Cr at the Σ5 symmetric tilt grain boundary with [001] tilt axis and (210) GB plane in bcc Mo, substituting on the most open Mo site, one solute atom per 0.89 nm²
functional: DFT-r2SCAN
remark: this method missed its lab check
energy change on moving the solute from a substitutional site in bulk Mo to the segregation site: 0.01 eV